Compound & Symmetry & System & Method & Surface energy per unit area [J m⁻²] \\
\hline
Ag2PtBa4(1 1 0) surface & C2/m, no. 12 & film 4.5 angstroms in thickness & PBEsol & 0.57 \\